{"compound": "GeSb4S7", "space_group": "P-3m1", "system": "Ag substituting for Ge, 1 in 4", "method": "DFT-HSE06", "remark": "doubtful: it includes the strain energy of another functional's geometry", "substitution energy [eV]": 0.22}
{"compound": "trigonal PbSi2C3", "space_group": "P3m1", "system": "Ga at the Si position (site 1 of 4), 1 of 12 replaced", "method": "PET-MAD-S 1.6 (machine-learned potential)", "substitution energy [eV]": 1.17}
{"compound": "orthorhombic SnZrSe4", "space_group": "Cmc2_1", "system": "Br at the Se position (site 4 of 4), 1 of 24 replaced", "method": "rVV10", "substitution energy [eV]": -0.69}
{"compound": "tetragonal Sn2Rh", "space_group": "I4/mcm", "system": "Si at the Rh position, 1 of 8 replaced", "method": "DFT-r2SCAN", "remark": "doubtful", "substitution energy [eV]": 2.57}
{"compound": "rhombohedral Al5In2P3As4", "space_group": "R3m", "system": "Si at the P position (next to 4 Al), 1 of 9 replaced", "method": "DFT-r2SCAN", "substitution energy [eV]": 2.64}
{"compound": "MgGeAs2", "space_group": "I-42d", "system": "Zn substituting for Mg, 1 in 8", "method": "DFT-HSE06", "substitution energy [eV]": 0.58}
{"compound": "Hf2PdNiSi4", "space_group": "Pm", "system": "Ge substituting for Si (site 4 of 4), 1 in 16", "method": "DFT-r2SCAN", "substitution energy [eV]": 0.11}
{"compound": "Sr4Mg3", "space_group": "Cmmm", "system": "Cu substituting for Mg, 1 in 12", "method": "r2SCAN+rVV10", "substitution energy [eV]": 0.97}
{"compound": "hexagonal Cu2Ni3Y", "space_group": "P6/mmm", "system": "Co at the Ni position, 1 of 18 replaced", "method": "DFT-r2SCAN", "remark": "doubtful", "substitution energy [eV]": 0.43}
{"compound": "Al2ZnO4 spinel", "system": "Pb at the Zn position, 1 of 4 replaced", "method": "DFT-PBEsol", "substitution energy [eV]": 3.67}
{"compound": "monoclinic RhSi2", "space_group": "C2/m", "system": "Au at the Rh position (site 2 of 2), 1 of 12 replaced", "method": "MS-PBEl", "remark": "doubtful: it includes the strain energy of another functional's geometry", "substitution energy [eV]": 1.70}
{"compound": "wurtz-stannite Cu2MgSiSe4", "system": "B at the Cu position, 1 of 8 replaced", "method": "DFT-PBEsol", "substitution energy [eV]": 2.76}
{"compound": "monoclinic WZn2O4", "space_group": "C2/c", "system": "Ag at the Zn position, 1 of 8 replaced", "method": "DFT-PBEsol", "substitution energy [eV]": 1.04}
{"compound": "monoclinic ordered NbWS2.5Se1.5", "space_group": "Pm", "system": "P at the Se position (site 1 of 3), 1 of 6 replaced", "method": "r2SCAN+D3(BJ)-ATM", "substitution energy [eV]": 1.68}
{"compound": "W5Si3", "space_group": "C2/c", "system": "Ag substituting for W (15-fold site), 1 in 20", "method": "AM05", "remark": "doubtful: it includes the strain energy of another functional's geometry", "substitution energy [eV]": 1.87}
{"compound": "NbSn4S8Se2", "space_group": "P-3m1", "system": "Sb substituting for Sn (next to 3 S and 3 Se), 1 in 16", "method": "HSE06+D3(BJ)", "remark": "doubtful: it includes the strain energy of another functional's geometry", "substitution energy [eV]": 1.23}
{"compound": "In2PAs", "space_group": "Cm", "system": "Se substituting for P (site 1 of 4), 1 in 8", "method": "MACE-MPA-0 (machine-learned potential)", "substitution energy [eV]": -0.30}
{"compound": "tetragonal ordered Cd0.5Hg0.5Se0.25Te0.75", "space_group": "P-4m2", "system": "Ga at the Hg position, 1 of 8 replaced", "method": "DFT-HSE06", "remark": "doubtful: it includes the strain energy of another functional's geometry", "substitution energy [eV]": 0.42}
{"compound": "tetragonal Ga4NP2As", "space_group": "P-4m2", "system": "S at the P position, 1 of 8 replaced", "method": "vdW-DF-cx", "remark": "doubtful: it includes the strain energy of another functional's geometry", "substitution energy [eV]": -0.52}
{"compound": "monoclinic Sn4Au2NiPd", "space_group": "P2/m", "system": "Al at the Sn position (6-fold site), 1 of 16 replaced", "method": "DFT-HSE06", "remark": "doubtful: it includes the strain energy of another functional's geometry", "substitution energy [eV]": -0.20}
{"compound": "monoclinic Y8Sb3Te4", "space_group": "C2/m", "system": "Nb at the Sb position (site 1 of 2), 1 of 6 replaced", "method": "DFT-HSE06", "remark": "doubtful: it includes the strain energy of another functional's geometry", "substitution energy [eV]": 4.97}
{"compound": "FeAl6", "space_group": "Cmcm", "system": "Co substituting for Al (site 3 of 3), 1 in 24", "method": "DFT-r2SCAN", "substitution energy [eV]": 0.40}
{"compound": "tetragonal GaCuTa4", "space_group": "P4/mcc", "system": "W at the Ta position, 1 of 16 replaced", "method": "GAM", "substitution energy [eV]": 0.62}
{"compound": "orthorhombic IrPTe", "space_group": "Pca2_1", "system": "Se at the P position, 1 of 8 replaced", "method": "DFT-HSE06", "remark": "doubtful: it includes the strain energy of another functional's geometry", "substitution energy [eV]": 1.46}